According to vdW-DF-C09, SnPbO2 (space group Cmc21) has an electron effective mass of 0.24 m_e.

At the PET-OMat-S (machine-learned potential) level, intermetallic FeCo<sub>3</sub>Ni (space group R3m) shows a mean atomic volume of 11.0 A^3/atom.

At the HSE03 level, strontium rhodium tantalum oxide (Sr<sub>4</sub>RhTaO<sub>8</sub>) (space group C2/m) shows a calculated band gap of 1.92 eV.

At the DFT (PBEsol) level, ordered Ta<sub>0.5</sub>Nb<sub>0.5</sub>N (space group P-6m2) (+1.8% shear strain between [1-100] and [0001]) shows a calculated band gap of 0.00 eV.

At the DFT-LDA level, Mg<sub>3</sub>SeTe<sub>2</sub> (space group P3m1) shows a hole conductivity effective mass (directional harmonic mean) of 0.432 m_e, a shear modulus (VRH average) of 13.11 GPa, a Young's modulus (Voigt–Reuss–Hill average) of 35.62 GPa, an elastic stiffness c11 of 63.43 GPa and an elastic stiffness c12 of 32.67 GPa.

According to SevenNet-l3i5 (machine-learned potential), intermetallic Ru<sub>5</sub>Mo (space group P-3m1) has a mean atomic volume of 14.3 A^3/atom.

At the DFT (PBE) level, ScBN<sub>2</sub> (space group R-3m) shows a formation enthalpy of -0.19 eV/atom.

According to PET-OMat-S (machine-learned potential), Pb3SnRu2O9 (space group P4/mmm) (-2% biaxial strain in the (100) plane) has a mean atomic volume of 12.9 A^3/atom.

According to DFT (PBE), lead hafnium titanium oxide (Pb<sub>2</sub>HfTiO<sub>6</sub>) (space group P4/mmm) (at 2 GPa) has a volume strain ε<sub>V</sub> of -1.159 %.

At the DFT (PBE) level, ordered W<sub>0.25</sub>Mo<sub>0.75</sub>N (space group P-3m1) (-2.25% uniaxial strain along [0001], other dimensions held) shows an electronic density of states near the Fermi level (within about 0.2 eV) of 0.365 states/eV per atom.

According to r2SCAN meta-GGA, niobium phosphide (NbP) (space group I4<sub>1</sub>md) (+0.8% uniaxial strain along [110]) has an average strain perpendicular to the loading direction of -0.166 %.

According to SevenNet-l3i5 (machine-learned potential), ZnSnPAs (space group I2<sub>1</sub>2<sub>1</sub>2<sub>1</sub>) (-1.5% uniaxial strain along [001]) has a mean atomic volume of 24.6 A^3/atom.

At the PET-OMat-S (machine-learned potential) level, ordered Hf<sub>0.5</sub>Zr<sub>0.5</sub>O<sub>2</sub> (space group Pc) (+1% biaxial strain in the (001) plane) shows a strain-induced change in total energy of 3.128 meV per atom and an avg. in-plane stress (+ = tension) of 4.341 GPa.

According to DFT-LDA, HfZr2Ti2N5 (space group R-3m) (-1.6% biaxial strain in the (0001) plane) has an electronic density of states near the Fermi level (within about 0.2 eV) of 0.373 states/eV per atom.

At the GFN1-xTB (tight binding) level, ordered Sn<sub>0.125</sub>Si<sub>0.875</sub>C (space group R3m) shows a calculated direct band gap of 2.455 eV.

At the DFT (PBEsol) level, Ge3Si3N8 (space group Pm) (-2% biaxial strain in the (010) plane) shows a mean atomic volume of 11.0 A^3/atom.